a-SiO2 functionalized with OH at 4.1 groups/nm², C atom (in C5H5Zr; bonded to H, 2 C and Zr; one of 5 alike) of the adsorbed product of the step O-H* + (O)2Zr(C5H5)(NMe2)* → (O)3Zr(C5H5)* + HNMe2 (earlier: ZrCp(NMe2)3 binds at O-H and loses NMe2 as HNMe2, then the grafted group loses NMe2 as HNMe2 to another O-H), adsorbate coverage of 0.69 per nm² by r2SCAN ΔSCF on r2SCAN+rVV10 geometries (remark: its lab check passed, but had no case like this; one small patch, and a learned potential made the glass; the surface is metastable, as it has a lower form; the product may have lower forms) → core-level C 1s binding energy (from the vacuum level of the adsorbate-free surface, calibrated to one measured line) 290.54 eV